First-principles data

1. shorted MIM capacitor with a monoclinic (P21/c) Hf₀.₅Zr₀.₅O₂(001) dielectric and Pt(110) electrodes, 8 cation planes thick, ordered alloy, clamped to the polar phase's lattice, twofold axis a along the polar phase's long axis, fcc Pt strained to fit the film, abrupt single-domain model, at the narrower of its two interfaces: r2SCAN+rVV10 (remark: not checked against measurements; the electrode is strained by up to 5.7%; an electrode reconstructed) 2D density of O(film)···Pt(electrode) close contacts 8.8 per nm², closest O(film)···Pt(electrode) contact 1.99 Å, mean contact distance between the film's oxygen and the electrode's platinum atoms 2.15 Å, 2D density of Zr(film)···Pt(electrode) close contacts 6.3 per nm², closest Zr(film)···Pt(electrode) contact 2.78 Å, mean contact distance between the film's zirconium and the electrode's platinum atoms 3.03 Å